When 2H-SiC (P63mc) (start: r²SCAN, carriers: holes) is calculated with G0W0 from r2SCAN, the hole mass by G0W0, in the lightest direction is 1.10 mₑ, the hole mass by G0W0, in the heaviest direction is 1.34 mₑ, the assured density-of-states mass of the holes by G0W0 is 1.66 mₑ, the complexity factor of the holes by G0W0 is 1.7 and the assured complexity factor of the holes by G0W0 is 1.7.
We ran G0W0 from r2SCAN on As2S3 (P21/c) (start: r²SCAN, carriers: holes) and found that its hole mass by G0W0, in the lightest direction is 0.39 mₑ, its hole mass by G0W0, in the heaviest direction is 6.23 mₑ, its assured density-of-states mass of the holes by G0W0 is 1.77 mₑ, its complexity factor of the holes by G0W0 is 3.0 and its assured complexity factor of the holes by G0W0 is 3.0.
We ran G0W0 from r2SCAN on Dy2TeS2 (Immm) (start: r²SCAN, carriers: holes) (remark: without spin-orbit coupling) and found that its hole mass by G0W0, in the lightest direction is 0.21 mₑ, its hole mass by G0W0, in the heaviest direction is 2.61 mₑ, its assured density-of-states mass of the holes by G0W0 is 0.74 mₑ, its complexity factor of the holes by G0W0 is 2.2 and its assured complexity factor of the holes by G0W0 is 2.2.
We ran G0W0 from r2SCAN on Er2TeS2 (Immm) (start: r²SCAN, carriers: holes) (remark: without spin-orbit coupling) and found that its hole mass by G0W0, in the lightest direction is 0.19 mₑ, its hole mass by G0W0, in the heaviest direction is 1.93 mₑ, its density-of-states mass of the holes by G0W0 is 0.64 mₑ, its assured density-of-states mass of the holes by G0W0 is 0.60 mₑ, its complexity factor of the holes by G0W0 is 1.8 and its assured complexity factor of the holes by G0W0 is 1.8.
When CuAu-ordered In0.5Ga0.5P (P-4m2) (start: r²SCAN, carriers: holes) is calculated with G0W0 from r2SCAN, the hole mass by G0W0, in the lightest direction is 0.43 mₑ, the hole mass by G0W0, in the heaviest direction is 0.55 mₑ, the assured density-of-states mass of the holes by G0W0 is 0.51 mₑ, the complexity factor of the holes by G0W0 is 1.2 and the assured complexity factor of the holes by G0W0 is 1.2.